According to MACE-MPA-0 (machine-learned potential), Sr2ZnO2I2 in C2/m has a volume of 25.3 Å³/atom.
At the rVV10 level, Sb2S2Se in R-3m (at 1.5 GPa) shows a volume of 25.3 Å³/atom.
According to DFT-PBEsol, ordered Mg0.25Cd0.5Hg0.25S in Pm (under uniaxial strain of +1.2% in the [001] direction) has a volume of 24.4 Å³/atom.
At the MACE-MPA-0 (machine-learned potential) level, ordered Zn0.5Hg0.5S0.25Se0.75 in P3m1 shows a volume of 26.2 Å³/atom.
According to DFT (r2SCAN), the cobalt molybdenum silicide Co2MoSi3 in P-4m2 has a volume of 13.3 Å³/atom.
At the HSE03 level, the Ru-Pd-Ga-Al compound RuPdGaAl in F-43m shows a volume of 13.6 Å³/atom.
According to DFT-PBEsol, ordered AlAs0.5Sb0.5 in R-3m has a volume of 20.5 Å³/atom.
According to PET-OMat-S (machine-learned potential), the La-Co-Ni-Cu compound LaCo2NiCu2 in Cccm has a volume of 14.8 Å³/atom.
According to DFT-PBEsol, the rubidium lithium cadmium oxide RbLiCdO2 in C2/m (+2% equibiaxial strain in (001)) has a volume of 16.4 Å³/atom.
According to DFT-PBEsol, Mg6LaTi in P4/mmm (remark: not the ground state) has a volume of 23.0 Å³/atom.
According to SevenNet-0 (machine-learned potential), Na3HF2 in Immm (under uniaxial strain of -0.8% in the [001] direction) has a volume of 13.2 Å³/atom.
At the DFT-PBEsol level, CuHgInS3 in P1 shows a volume of 22.2 Å³/atom.